Simulation summary

DFT-PBE run on rock-salt zirconium carbide finished: mass per unit volume = 6.561 g cm⁻³, mean nearest-neighbor separation = 2.355 Å, mean nearest-neighbour (NN) distance of carbon for a coordination number of 6 = 2.355 Å [lab value: density 6.63 g/cm³ (NaCl type, theoretical density)]